## Hf2ZrTiO8 in I-4
PBE0 results
calculated bandgap: 5.79 eV

## NiAl2 in #71, applied [010]–[001] shear of +1.2%
LAK results
calculated bandgap: 0.00 eV

## PbSnS2 in #8, biaxial ε∥ = -4.5%, (010) plane
DFT-PBE results
calculated bandgap: 0.00 eV
experiment: unstrained PbSnS2 (Pnma): optical gap 1.05 eV

## gamma-Si3N4 in Fd-3m, +2.4% biaxial strain in the (001) plane
DFT-PBEsol results
calculated bandgap: 2.82 eV
experiment: unstrained Si3N4 (c (cubic), Fd-3m): band gap 4.8 eV

## KScTi2O6 in #38
DFT-r2SCAN results
calculated bandgap: 2.86 eV

## Ge7Sn5 in R3
DFT (LDA) results
calculated bandgap: 0.00 eV

## In3Ga2AlN6 in #8
DFT-PBEsol results
calculated bandgap: 0.68 eV

## CaZn3S3Se in #156
HSEsol results
calculated bandgap: 2.74 eV